* rhombohedral InB3O6 (R3): DFT-r2SCAN mass per unit volume 4.84 g/cm3, E_hull (compound itself excluded from the hull) 195 meV/atom, cohesive energy (E_coh) 6.02 eV/atom
* tetragonal ScAsS (P4/nmm): DFT-r2SCAN mass per unit volume 4.63 g/cm3, E_hull (compound itself excluded from the hull) 57 meV/atom, cohesive energy (E_coh) 4.79 eV/atom, electronic density of states at the Fermi level N(E_F) 0.05 per eV per atom
* rhombohedral Bi2Te3 (R-3m): r2SCAN+D4 mass per unit volume 7.51 g/cm3, E_hull (compound itself excluded from the hull) -64 meV/atom [expt.: density 7.73 g/cm³ (tetradymite)]
* orthorhombic K3SeI (Pnma): r2SCAN+rVV10 mass per unit volume 2.50 g/cm3, E_hull (compound itself excluded from the hull) 71 meV/atom, cohesive energy (E_coh) 2.77 eV/atom
* rhombohedral Hf4N3 (R-3m): DFT-r2SCAN mass per unit volume 13.54 g/cm3, E_hull (compound itself excluded from the hull) 55 meV/atom, cohesive energy (E_coh) 7.33 eV/atom, electronic density of states at the Fermi level N(E_F) 0.26 per eV per atom
* L10 PdZn: DFT-r2SCAN mass per unit volume 10.22 g/cm3, E_hull (compound itself excluded from the hull) -69 meV/atom, cohesive energy (E_coh) 3.37 eV/atom, electronic density of states at the Fermi level N(E_F) 0.20 per eV per atom
* orthorhombic trinickel boride (Pnma): DFT-r2SCAN mass per unit volume 8.49 g/cm3, E_hull (compound itself excluded from the hull) -13 meV/atom, cohesive energy (E_coh) 5.25 eV/atom, electronic density of states at the Fermi level N(E_F) 0.65 per eV per atom [expt.: density 8.17 g/cm³ (298 K)]
* tetragonal Sr3AlO4F (I4/mcm): DFT-r2SCAN mass per unit volume 4.87 g/cm3, E_hull (compound itself excluded from the hull) -20 meV/atom, cohesive energy (E_coh) 5.70 eV/atom
* orthorhombic Fe14CoGa (Cmmm): DFT-r2SCAN mass per unit volume 8.02 g/cm3, E_hull (compound itself excluded from the hull) 6 meV/atom, cohesive energy (E_coh) 4.62 eV/atom, electronic density of states at the Fermi level N(E_F) 0.45 per eV per atom
* HoZrCo4 (F-43m): DFT-r2SCAN mass per unit volume 9.46 g/cm3, E_hull (compound itself excluded from the hull) 41 meV/atom, electronic density of states at the Fermi level N(E_F) 0.64 per eV per atom
* CuZnGaSe3 (Cm): DFT-r2SCAN mass per unit volume 5.44 g/cm3, E_hull (compound itself excluded from the hull) 15 meV/atom, cohesive energy (E_coh) 3.28 eV/atom
* orthorhombic magnesium tin nitride: r2SCAN+rVV10 mass per unit volume 5.13 g/cm3, E_hull (compound itself excluded from the hull) -141 meV/atom, cohesive energy (E_coh) 4.28 eV/atom
* monoclinic InSb2S4I (C2/m): r2SCAN+rVV10 mass per unit volume 5.00 g/cm3, E_hull (compound itself excluded from the hull) 35 meV/atom, cohesive energy (E_coh) 3.21 eV/atom
* Ca8Mo15O29(TeO3) (P1): r2SCAN+U mass per unit volume 5.19 g/cm3, E_hull (compound itself excluded from the hull) 93 meV/atom
* orthorhombic Sr2HgS3 (Fdd2): DFT-r2SCAN mass per unit volume 5.02 g/cm3, E_hull (compound itself excluded from the hull) 120 meV/atom, cohesive energy (E_coh) 3.77 eV/atom
* rhombohedral germanium telluride: r2SCAN+rVV10 mass per unit volume 6.11 g/cm3, cohesive energy (E_coh) 3.32 eV/atom [expt.: density 6.2 g/cm³ (approximate), cohesive energy 589 kJ/mol (heats of formation)]